Calculated properties

Calculations on rhombohedral intermetallic Li8Pb3 (space group R-3m, no. 166) with r2SCAN yield an interband contribution to ε2 at 0.5 eV of 52, an interband contribution to ε2 at 0.75 eV of 19, an interband contribution to ε2 at 1 eV of 25, an interband contribution to ε2 at 1.25 eV of 17, an interband contribution to ε2 at 1.5 eV of 17 and an interband contribution to ε2 at 2 eV of 9.5.

Calculations on tetragonal intermetallic ScZr2Rh3 (space group P4/mmm, no. 123) with r2SCAN yield an interband contribution to ε2 at 3 eV of 9.7 and an interband contribution to ε2 at 5 eV of 13.